DFT results

| Crystal | Case | Functional | Remark | Binding energy of H relative to an interstitial H 5.0 Å into the Al0.25Ga0.75N, EF at the VBM of Al0.25Ga0.75N (positive = bound) [eV] | Hydrogen binding energy (> 0 if bound) relative to the interstitial 5.0 Å within Al0.25Ga0.75N, EF at mid-gap of Al0.25Ga0.75N [eV] |
|---|---|---|---|---|---|
| N vacancy plus H close to the interface between Al2O3 and the (0001) face of Al0.25Ga0.75N | 1.5 Å into the Al0.25Ga0.75N from interface 1, the Ga face, (0001), of Al0.25Ga0.75N against Al2O3 | HSE06 hybrid DFT | one site in one model; the defect moves or rebonds away from this site; includes a wider rearrangement of the stack; an unsure charge correction; the passivant doesn't stay bonded at the defect; its depth differs with its charge; not checked against measurements | 0.18 | 0.18 |